DFT results

At the DFT (r2SCAN) level, CuO3Ta (No. 12) shows a mean phonon frequency (Cu) of 159 cm-1, a mean phonon frequency (Ta) of 177 cm-1 and a mean phonon frequency (O) of 459 cm-1.
At the DFT (r2SCAN) level, B4CuHo2O10 (No. 14) shows a mean phonon frequency (Ho) of 144 cm-1, a mean phonon frequency (Cu) of 217 cm-1, a mean phonon frequency (B) of 821 cm-1 and a mean phonon frequency (O) of 554 cm-1.
At the DFT (r2SCAN) level, orthorhombic Gd2O5Ti shows a mean phonon frequency (Gd) of 129 cm-1, a mean phonon frequency (Ti) of 327 cm-1 and a mean phonon frequency (O) of 404 cm-1.
At the DFT (r2SCAN) level, Al2CoY (No. 63) shows a mean phonon frequency (Y) of 132 cm-1, a mean phonon frequency (Co) of 181 cm-1 and a mean phonon frequency (Al) of 265 cm-1.